compound; theory; remark; result
ZrO2 with a crystalline NbPd metal gate, with 7 interfacial O atoms per nm²; r2SCAN; a learned potential made the glass; "work function of the parted electrode 4.771 eV; unrelaxed work of separation 2.770 J/m²"
crystalline TaN on amorphous Al2O3 with 4.5 O/nm² between them; r2SCAN; a learned potential made the glass; work function of the parted electrode 6.131 eV
Al2O3 with a TaSi3 metal gate; r2SCAN; a learned potential made the glass; "work function of the parted electrode 4.624 eV; unrelaxed work of separation 1.286 J/m²"
HfO2 with a largely disordered RhTi metal gate, with 2 interfacial O atoms per nm²; r2SCAN; a learned potential made the glass; "work function of the parted electrode 4.275 eV; unrelaxed work of separation 4.046 J/m²"